DFT results

compound, symmetry, case, theory, remark, result
orthorhombic CdGaNO, Pca21, "Hg_{Ga}, 1 of 8 replaced", r2SCAN, -, ΔE_sub 5.37 eV
Cd3Zn2S3Te2, Cm, "(010) surface, 6.3 Å film", AM05, -, calculated smallest valence-to-conduction band gap at the same k-point 2.013 eV
KZnP, -, "(11-20) film, about 8 Å thick, with Cs for the outermost K", HSE06, -, calculated bandgap 1.96 eV
Lu2PbCl2, R-3m, "sheet, 1 layer", rVV10, -, E_f -1.27 eV atom⁻¹
tetragonal Fe4Co5 (110), I4/mmm, 11.9 Å thick, PET-OMat-S (machine-learned potential), -, surface energy 2.19 J/m^2
rhombohedral IrCo2NiGa4 (11-20), R-3m, 6.2 Å thick, HISS, -, net spin moment 0.43 μ_B/atom
LaTi2Ga4, -, "(100) film, about 14 Å thick (on the ordered crystal's own axes)", AM05, -, "near-Fermi-level density of states (DOS, window half-width ≈ 0.2 eV) 1.009 states/eV per atom"
NiAuZn6, P4/mmm, "neutral Zn vacancy (next to 4 Ni and 8 Zn), 32-atom cell", HISS, -, "near-Fermi-level density of states (DOS, window half-width ≈ 0.4 eV) 0.222 states/eV per atom"
rhombohedral YRhAl4Ge2 (11-20), R-3m, 10.2 Å thick, HSEsol, doubtful: it includes the strain energy of another functional's geometry, surface energy 1.45 J/m^2
SrZn3Ga, I4mm, "neutral Zn vacancy (5-fold site), 25-atom cell, from the pure elements", PBEsol, -, defect formation enthalpy ΔH_f 1.04 eV
orthorhombic Sc2MnRh3 (100), Cmmm, 8.7 Å thick, HSEsol, doubtful: it includes the strain energy of another functional's geometry, surface energy 2.06 J/m^2
monoclinic Pd3PtSi4, Pm, -, AM05, -, "near-Fermi-level density of states (DOS, window half-width ≈ 0.4 eV) 0.277 states/eV per atom"
tetragonal YPtAu2, I4/mmm, -, PBEsol, without LO-TO splitting, highest optical phonon frequency at Γ 184 cm⁻¹
orthorhombic Ba4Ag3Cu, Pmm2, "neutral V_{Ba} (next to 7 Ag), 32-atom simulation cell, with respect to the elemental phases", PBEsol, -, defect formation enthalpy ΔH_f 1.77 eV
Hf5In3, Cmmm, -, r2SCAN, -, lattice parameter a 8.716 Å; b 9.003 Å; c-axis length 4.410 Å
orthorhombic CaZrO3, Cmcm, -, SevenNet-l3i5 (machine-learned potential), -, minimum optical phonon frequency ω_min at the Γ point (imaginary modes negative) 62.18 cm⁻¹